* gaseous diethylamine (HNEt2), N atom (bonded to H and 2 C), isolated molecule: CCSD(T) with a fixed core hole on r²SCAN+rVV10 geometries ΔBE(N 1s) vs. gas-phase NH₃ (reference N bonded to 3 H) -1.01 eV